When the (102) surface of Sc4TiTaMo4C10 [P2/m] is calculated with r²SCAN, the surface energy is 2.54 J/m². We ran r²SCAN on an Al3Si9O3N13(21-30) slab [#176] (remark: may be polar) and found that its surface energy is 2.48 J/m². When a Tl5SrTiNbSe8(11-1) slab [#4] is calculated with r²SCAN+rVV10, the surface energy is 0.28 J/m². We ran r²SCAN+rVV10 on an ordered In0.5Ga0.5S(102) slab [#62] and found that its surface energy is 0.60 J/m². When an AgBi5Te2(0001) slab [#160] is calculated with r²SCAN+rVV10, the surface energy is 0.24 J/m². We ran r²SCAN+rVV10 on a GeSbAsTe(0001) slab [#160] and found that its surface energy is 0.21 J/m². When a GaGePN4(3-1-21) slab [#146] is calculated with r²SCAN (remark: may be polar), the surface energy is 2.17 J/m². We ran r²SCAN on a MgPdSn(201) slab [#62] and found that its surface energy is 0.98 J/m². When a Sc2NbB5(110) slab [#51] is calculated with r²SCAN, the surface energy is 2.79 J/m². We ran r²SCAN+rVV10 on a BPH6(011) slab [#31] and found that its surface energy is 0.25 J/m². We ran r²SCAN on a C11b niobium disilicide(101) slab and found that its surface energy is 2.02 J/m². When a hexagonal manganese(II) telluride(10-10) slab is calculated with r²SCAN+rVV10, the surface energy is 0.61 J/m². When the (332) surface of Ru3Ge4As3 [Im-3m] is calculated with r²SCAN, the surface energy is 1.21 J/m². We ran r²SCAN on a Mg2SiTe4(001) slab [#82] (remark: may be polar) and found that its surface energy is 0.56 J/m². When a Hf2Ta6MoSn3(031) slab [#66] is calculated with r²SCAN, the surface energy is 1.85 J/m². We ran r²SCAN on an iron palladium(102) slab [#129] and found that its surface energy is 1.75 J/m². We ran r²SCAN on a Cu2HgTiSe4(112) slab [#111] (remark: may be polar) and found that its surface energy is 0.50 J/m². We ran r²SCAN+rVV10 on a Ga3OCl5(110) slab [#2] and found that its surface energy is 0.13 J/m². We ran r²SCAN+rVV10 on a MgSn3Ge4Te8(01-15) slab [#160] and found that its surface energy is 0.40 J/m². We ran r²SCAN on the (110) surface of Cr2AlGe3 [C2] and found that its surface energy is 1.00 J/m². We ran r²SCAN+rVV10 on an Y(O2)F(11-22) slab [#187] and found that its surface energy is 0.15 J/m². We ran r²SCAN on the (110) surface of half-Heusler ScNiSb [F-43m] (no spin) and found that its surface energy is 1.52 J/m². We ran r²SCAN on a MgZnSi(130) slab [#65] (remark: perhaps lowered by a distortion) and found that its surface energy is 0.44 J/m². When the (11-21) surface of BaAg4Cd [P-6m2] is calculated with r²SCAN, the surface energy is 0.67 J/m².